Simulation summary

| Compound | Space group | Case | Functional | Remark | Result |
|---|---|---|---|---|---|
| the gas-phase dissociation CHFCl2 → CFCl2 + H | - | - | ωB97M-V//ωB97X-D3(BJ) | not checked against measurements | dissociation energy at 0 K 4.13 eV |
| fragmentation of an isolated MoCl(CO)3 molecule into MoCl(CO)2⁻ and CO upon electron attachment | - | - | r2SCAN-D4//ωB97X-D3(BJ) | not checked against measurements | thermodynamic energy threshold E_thr at 0 K -0.39 eV |
| 4H-carborundum | - | H interstitial next to a Cl-on-C substitution, 4H polytype, charge -1, C1 but nearly Cs symmetry, local vibrational mode: the 2nd highest of 3 | HSE06 at r2SCAN's lattice | - | harmonic vibrational frequency 1443 cm⁻¹ |
| a-InGaZnO4 obtained at a quenching rate of 270 K ps⁻¹ | - | O atom (bonded to 3 In and 1 Ga; 3.02 Å from the defect) at an O vacancy (charge +2; the missing O was bonded to 1 In, 1 Ga and 1 Zn; nearest metals Zn at 2.0 Å, In at 2.3 Å, Ga at 2.5 Å, Zn at 3.1 Å and In at 3.3 Å) | r²SCAN | such values missed their lab check; a learned potential made the glass | C_Q(¹⁷O) 2.50 MHz; η_Q 0.68 |
| amorphous In-Ga-Zn-O (In:Ga:Zn = 1:2:1) | - | O atom (neighbours Ga at 1.92 Å (which has 4 O), In at 2.23 Å (4 O), In at 2.23 Å (6 O); 3.18 Å from the defect) at an O vacancy holding one H (charge 0; as H on metal; the missing O was bonded to 1 In and 2 Ga; nearest metals In at 1.5 Å, Ga at 1.8 Å, Zn at 2.3 Å, Ga at 2.8 Å and Zn at 3.7 Å) | r²SCAN | a learned potential made the glass; this form is never the stable one in HSE06 | s-orbital spin population in the atom's PAW sphere 0.004 electrons; l = 1 projected spin population in the atom's PAW augmentation sphere 0.086 electrons |
| H_i defect in amorphous In-Ga-Zn oxide, cation ratio In:Ga:Zn = 2:3:1 | - | mean across sites | HSE | a learned potential made the glass; not checked against measurements; the RPA puts such levels lower in energy | (+1/-1) CTL below the CBM (hydridic H only at charge -1) -0.84 eV |
| amorphous SiO2 with 4.1 OH per nm² | - | reaction C2H5O* + H* → EtOH at a full inhibitor layer of ethanol (bound by EtOH + OH* → C2H5O* + H2O; 3.4 per nm²), 1.45 nm² cell | transition-state theory on r2SCAN+rVV10 | this method missed its lab check on layers' densities and losses; a lower path may exist; one patch of a glass that a learned potential made; the products lie above the transition state; the slab has a lower form | Arrhenius activation energy in the forward direction at 250 °C 1.58 eV; log10(A/s⁻¹) for the forward reaction at 250 °C 12.7; base-10 logarithm of the forward rate constant in s⁻¹ at 250 °C -2.5 |
| elemental silicon | - | Cu at a substitutional site, charge state 0, total spin 1/2, point group approx. Cs | DD-PBE0 on HSE06 geometries | not the lowest state that a search found; not HSE06's ground state; may be spin-contaminated; sensitive to the k-mesh | combined contribution of all copper atoms to the net spin magnetisation 0.16 electrons; combined contribution of all silicon atoms to the net spin magnetisation 0.84 electrons |
| gas-phase dissociative ionization e⁻ + Pd(allyl)(OH) → Pd(allyl) + OH⁺ + 2 e⁻ | - | - | PBE0-D3(BJ)//ωB97X-D3(BJ) | not checked against measurements | thermodynamic energy threshold E_thr at 0 K 16.25 eV |
| interstitial B at the Σ3 (111)[1-10] symmetric tilt grain boundary in CsCl-type NiAl | - | 3.52 solute atoms per nm² | r²SCAN | - | shortest B–Al interatomic distance 2.11 angstrom; shortest B–Ni interatomic distance 2.21 angstrom; q_Bader(B solute) -1.83 e; increase in normal expansion over the pure, solute-free grain boundary 0.18 angstrom |
| near-interface oxygen vacancy in a-HfO2/a-InGa3Zn2O8 | - | 4.4 Å deep in a-HfO2 from interface 1, bonded to 3 Hf, for E_F at the valence band edge of a-InGa3Zn2O8 and O2 molecules as the reservoir | r²SCAN | one site in one model; the defect moves or rebonds away from this site; a lower structure may be missing; not checked against measurements | defect formation energy in charge state +2 -1.78 eV |
| Er-doped monoclinic HfO2 (P21/c) with Er on 12.5% of cation sites and charge-compensating vacancies on 3.12% of O sites | - | fully relaxed, single Hf28Er4O62 SQS | r2SCAN+rVV10 | - | effective coordination number of Er 6.6; average first-shell bond length of Er 2.263 angstrom; effective coordination number of Hf 6.5; average first-shell bond length of Hf 2.120 angstrom; effective coordination number of O 3.4; average first-shell bond length of O 2.132 angstrom |
| gas-phase dissociative ionization e⁻ + MoCl4(PMe3)2 → MoCl3(PMe3)2 + Cl⁺ + 2 e⁻ | - | - | r2SCAN-D4//ωB97X-D3(BJ) | not checked against measurements | thermodynamic energy threshold E_thr at 0 K 16.38 eV |
| tetragonal hafnium(IV) silicate | I41/amd | H interstitial next to the H interstitial, charge state -1, total spin 1/2, approximate point group C2 | r2SCAN on HSE06 geometries | this charge is never the stable one | combined contribution of all hydrogen atoms to the net spin magnetisation 0.64 electrons; combined contribution of all hafnium atoms to the net spin magnetisation 0.02 electrons; combined contribution of all oxygen atoms to the net spin magnetisation 0.27 electrons; combined contribution of all silicon atoms to the net spin magnetisation 0.06 electrons |
| bare monoclinic HfO2 (-111) slab | - | band of the Mo-Cl stretch of Cl bonded to Mo (one mode per cell) at the reacting site after the step MoO2Cl2 → MoO2Cl* + Cl*, supercell cross-section 1.3 nm² | r2SCAN+rVV10 | not checked against measurements; the product may have lower forms | absolute IR intensity A per cell (E-field perpendicular to the surface) 42 km/mol |
| reaction Ta(N(CH3)2)3(NH)* → Ta(N(CH3)2)2(NH)* + N(CH3)2* on N-terminated ε-TaN(10-11) | - | - | r2SCAN+rVV10//rev-vdW-DF2 | this method puts whole depositions too far uphill | reaction energy with each species adsorbed separately -0.94 eV |
| hydrogenated amorphous SiC with 42 atomic percent hydrogen (simulated as Si40C44H60) | - | reaction Si-C + H2 → Si-H + H-C of one molecule with one Si-C bond, at one 1.94 Å bond picked for a low transition state, with the attacked Si bonded to 3 C and 1 Si, and the leaving C to 1 H and 3 Si at angles of 105°, 111° and 112° to the bond, in the product | r2SCAN+rVV10 | the glass is a bond-switching model | distance of the departing carbon atom from the attacked silicon atom 2.96 angstrom; distance between the attacked Si and the attacking H of the molecule 1.47 angstrom; H···H distance (attacking atom of the molecule to transferred atom) 1.86 angstrom; distance between the leaving-group carbon and the transferring hydrogen 1.09 angstrom |
| amorphous Ga-Zn-O with Ga:Zn = 1:1 | - | Ga atom (bonded to 4 O; 2.57 Å from the defect) at an O vacancy holding two H (charge +2; as one H on metal and a hydroxyl; the missing O was bonded to 2 Ga and 1 Zn; nearest metals Ga at 1.7 Å, Ga at 2.1 Å, Zn at 2.2 Å, Zn at 3.3 Å and Zn at 3.5 Å) | HSE06 on r2SCAN geometries | such values missed their lab check; a learned potential made the glass | NQCC C_Q for Ga-71 -16.9 MHz |
| fragmentation of an isolated Ru(O2CH)3 molecule into Ru(O2CH)2⁻ and O2CH upon electron attachment | - | - | r2SCAN-D4//ωB97X-D3(BJ) | not checked against measurements; a ground state's spin is unsure | thermodynamic energy threshold E_thr at 0 K 2.03 eV |
| vacuum-separated Hf0.5Zr0.5O2 (011) slab containing 8 cation planes and constructed from the non-centrosymmetric orthorhombic structure (space group Pca2_1) | - | polar axis c, Hf and Zr in alternate planes, at +3% biaxial strain, bare, faces named by its polarization as cut | r2SCAN+rVV10 | not checked against measurements; the film left that phase as it relaxed, and what it became depends on the search | average metal–oxygen bond distance for O bonded to 3 cations at the positively poled surface 2.18 angstrom; average Bader charge of 3-fold coordinated O on the positive polar surface -1.32 e |
| reaction Rh(CH2CHCH2)3(g) + 18 HCOOH(g) → Rh(s) + 27 CO(g) + 33/2 H2(g) + 9 H2O(g) | - | - | CCSD(T) with measured sublimation enthalpies | - | ΔH_298K for the reaction 13.75 eV |
| amorphous In-Ga-Zn-O (In:Ga:Zn = 2:1:1) | - | O atom (bonded to 1 In and 2 Ga; 3.27 Å from the defect) at an O vacancy (charge +2; the missing O was bonded to 1 In, 1 Ga and 1 Zn; nearest metals Ga at 2.1 Å, Zn at 2.1 Å, In at 2.3 Å, In at 3.7 Å and In at 3.8 Å) | r²SCAN | not checked against measurements; a learned potential made the glass; without the cell's charged background, about 0.2 eV higher per unit of positive charge; with the core hole its sign may differ | O 1s binding energy shift in the initial-state approximation, relative to the O mean in the pristine film 0.66 eV; initial-state O 1s core-level binding energy shift relative to the same atom in the defect-free structure 0.36 eV |
| cubic boron nitride | F-43m | Fe interstitial, charge state +2, free-carrier scattering neglected, defect concentration 1 × 10²⁰ cm⁻³ | r2SCAN + T-matrix and Boltzmann transport | this method missed its lab check on dopants that give free carriers; the defect's scattering is probably a little low; rough, as a distortion around the defect is nearly unstable | ⟨τ_ph-def⁻¹⟩ at 3 THz (IFC perturbation only) 9.9 ns⁻¹; ⟨τ_ph-def⁻¹⟩ at 4 THz (IFC perturbation only) 72 ns⁻¹; ⟨τ_ph-def⁻¹⟩ at 6 THz (IFC perturbation only) 560 ns⁻¹; ⟨τ_ph-def⁻¹⟩ at 8 THz (IFC perturbation only) 150 ns⁻¹; ⟨τ_ph-def⁻¹⟩ at 12 THz (IFC perturbation only) 170 ns⁻¹; ⟨τ_ph-def⁻¹⟩ at 16 THz (IFC perturbation only) 160 ns⁻¹ |
| cleavage of the Ge–O bond by H3PO4 in water for the Ge(OH)F2-OGe(OH)3 cluster model of GeO2 | - | 3 extra explicit H2O, [etchant] = 1 M, associative pathway | PBE0-D3(BJ)/SMD//B3LYP-D4 | this method missed its lab check | Gibbs energy ΔG at 25 °C of the third intermediate (an adduct) referenced to infinitely separated reactants -2.2 kJ/mol; ΔG_IM4 relative to the sum of the isolated reactants (adduct, T = 25 °C) 6.9 kJ/mol; free energy of TS5 (Ge-O bond breaking) at 25 °C with respect to the separated reactants 9.1 kJ/mol; Gibbs free energy change from the separated reactants to the product complex at 25 °C -4.1 kJ/mol |
| the Cu adatom on Al-terminated θ-CuAl2(001) | - | ideal cut, lowest-energy termination | r²SCAN | not checked against measurements | attempt frequency ν_0 from Vineyard's formula 5.1 THz; abs(ν_imag) at the saddle point 1.7 THz |
| gas-phase dissociative ionization e⁻ + GaH2(SMe) → GaH(SMe)⁺ + H + 2 e⁻ | - | - | CCSD(T)//ωB97X-D3(BJ) | not checked against measurements | thermodynamic energy threshold E_thr at 0 K 10.27 eV |
| *SiH2I2 → *SiH2I + *I on NiSi2(111) (Si-terminated) | - | - | r2SCAN+rVV10//rev-vdW-DF2 | the same calculation in rev-vdW-DF2 missed its lab check | forward activation barrier from the adsorbed reactant 0.31 eV; energy of the activated complex relative to the reactant in the gas phase -0.24 eV |
| CsCl-type NiAl(110) / C11b MoSi2(110) junction | - | written bottom/top, 8:5 surface unit cells matched, mismatch strain up to 1.7%, each crystal twisted by 24° from the previous one (close-packed rows) | r2SCAN + Landauer transport | this method missed its lab check on sharp joins of pure metals; an idealized interface; sensitive to the cell, as the crystal has few channels | RA product 9.98 fΩ m²; average electron backscattering probability at the interface for incidence from the lower NiAl 93.5 %; mean electron reflection probability, upper MoSi2 side 41.0 %; Landauer conductance per unit area 0.06744 ×10¹⁵ S/m² |
| *SiBr2N(CH3)2 → *SiBrN(CH3)2 + *Br on NbSi2(10-12) (Si-terminated) | - | - | RPBE//rev-vdW-DF2 | - | forward activation barrier from the adsorbed reactant 0.43 eV |
| amorphous In-Ga oxide (In:Ga = 2:1) | - | O atom (neighbours Ga at 1.90 Å (which has 4 O), In at 2.04 Å (4 O), In at 2.21 Å (6 O), In at 2.48 Å (6 O); 3.36 Å from the defect) at an O vacancy (charge +1; the missing O was bonded to 3 In and 1 Ga; nearest metals In at 1.9 Å, In at 2.1 Å, Ga at 2.2 Å, In at 2.7 Å and Ga at 3.3 Å) | LAK on r2SCAN geometries | not checked against measurements; a learned potential made the glass; this form is never the stable one in HSE06 | ¹⁷O a_iso -45.7 MHz; principal value of A(¹⁷O) with the smallest magnitude -35.8 MHz; principal ¹⁷O HFCC (middle in magnitude) -36.1 MHz; largest-magnitude principal value of the ¹⁷O hyperfine tensor -65.1 MHz |
| wurtzite AlN | P63mc | vacancy of N, charge -2, spin 1/2, about Cs symmetry, nucleus: N with 4 Al at 1.85 to 2.04 Å, 2.04 Å from the atom with the most spin | HSE | - | ¹⁴N A-tensor eigenvalue of smallest magnitude 13.1 MHz; nitrogen-14 hyperfine interaction tensor eigenvalue with the middle absolute value 14.2 MHz; ¹⁴N HFC tensor principal value of greatest magnitude 16.7 MHz; core-polarization contribution to the ¹⁴N isotropic hyperfine coupling constant -1.08 MHz |
| cyclo[C(C(C)(CH3))CHCC(CH2)CHCH]* → cyclo[C(C(C)(CH3))CCC(CH2)CHCH]* + H* on Ru(0001) | - | - | RPBE//rev-vdW-DF2 | - | forward activation barrier from the adsorbed reactant 0.58 eV |